Simulation summary

2H-AlN, Tc_Al, charge -2, spin 2, about Cs symmetry, nucleus: N with 3 Al at 1.81 to 1.82 Å and 1 Tc at 2.28 Å, 2.28 Å from the atom with the most spin, mean of 2 alike / r2SCAN on HSE06 geometries / ¹⁴N nuclear quadrupole coupling constant -0.52 MHz / spin-up minus spin-down electron count in the atom's Voronoi cell 0.115 electrons